[r2SCAN ΔSCF on r2SCAN+rVV10 geometries] adsorbate-free Si(100) with buckled Si-Si dimers in a p(2×2) arrangement, surface Si atom (bonded to 3 Si; level with the surface's top heavy atom; one of 4 alike): binding energy Eb of the silicon 2p3/2 level with respect to the vacuum level on a scale anchored to one measured peak = 103.74 eV, Si 2p3/2 BE shift from the substrate signal = -0.51 eV, Si 2p3/2 CLS in the initial-state approximation, relative to the substrate peak = -0.41 eV, final-state (screening) contribution to the Si 2p3/2 binding energy shift from the substrate line = -0.10 eV
[PBEsol ΔSCF on r2SCAN+rVV10 geometries] α-cristobalite SiO2(101) with 4.9 OCH3 per nm² (remark: its lab check passed, but had no case like this): EB(Si 2p3/2) (interior site ~5 Å deep, E_vac = 0, calibrated to one experimental line) = 107.39 eV, EB(O 1s) (interior site ~5 Å deep, E_vac = 0, calibrated to one experimental line) = 536.86 eV